formula  symmetry  system  theory  remark  result
Au$_{3}$Pd$_{4}$(010)  Immm, no. 71  d$_{slab}$ = 5.9 Å  DFT-HSE06  -  work function 5.19 eV
AlAu$_{8}$(101)  I4/mmm, no. 139  d$_{slab}$ = 7.2 Å  EAM (force field)  -  surface energy 1.09 J/m²
Y$_{5}$Si$_{3}$  P6$_{3}$/mcm, no. 193  Cd atom occupying a Si lattice site, substitution level 1/18  DFT-r2SCAN  -  lattice constant a 8.478 Å; lattice constant c 6.419 Å; mean distance from the doped site to its 11 nearest neighbours 3.252 Å; change in volume per atom 0.904 %
IrCuLaGe$_{2}$(100)  I$\bar{4}$m2, no. 119  d$_{slab}$ = 4.2 Å  DFT (LDA)  -  calculated band gap 0.00 eV
CoSc$_{2}$SiGe(010)  C2/m, no. 12  d$_{slab}$ = 7.9 Å  DFT (LDA)  -  density of states within about 0.2 eV of the Fermi level 0.965 states/eV per atom
Cu$_{3}$Ir(10$\bar{1}$0)  P6$_{3}$/mmc, no. 194  d$_{slab}$ = 9.0 Å  optB88-vdW  doubtful: it includes the strain energy of another functional's geometry  surface energy 1.32 J/m²
Zn$_{3}$Mg$_{2}$S$_{3}$Te$_{2}$(11$\bar{2}$0)  R3m, no. 160  d$_{slab}$ = 6.1 Å  DFT-PBEsol  -  ionization energy 5.64 eV
NbVC  C2/m  -  PET-OMAD-S (machine-learned potential)  without LO-TO splitting  highest zone-center phonon 704 cm⁻¹
NiSnSb  R-3m  -  MACE-MPA-0 (machine-learned potential)  -  formation energy -0.11 eV per atom
PtCoFe$_{4}$  P2/m, no. 10  -  DFT-r2SCAN  -  volume 12.5 Å³ per atom
Sr2Pt3PdAl4  P-4m2  neutral Pt-on-Al antisite (site 1 of 3), 30-atom cell, from the pure elements  vdW-DF2  doubtful: it includes the strain energy of another functional's geometry  formation energy 0.47 eV
A15 molybdenum  -  -  DFT-HSE06  -  density of states within about 0.2 eV of the Fermi level 0.391 states/eV per atom
TiTa2Nb2  C2/m  (110) surface, 8.7 Å film  DFT-r2SCAN  -  mean distance to the nearest neighbour 2.696 Å; distance between the film's outermost nuclei 7.555 Å; shortest distance between two atoms 2.651 Å
Fe11Si  Cmmm  -  DFT-PBEsol  -  volume 10.8 Å³ per atom
BiIn$_{2}$Pd$_{8}$  Cmmm, no. 65  Sn atom occupying an In lattice site, substitution level 1/6  optB86b-vdW  doubtful: it includes the strain energy of another functional's geometry  substitution energy -0.35 eV
Zn$_{4}$SSe$_{3}$  P$\bar{4}$m2, no. 115  Te atom occupying a Se lattice site (site 2 of 2), substitution level 1/12  evGW0@r2SCAN  -  calculated widest gap near the Fermi level 2.602 eV; calculated gap between filled and empty levels 2.602 eV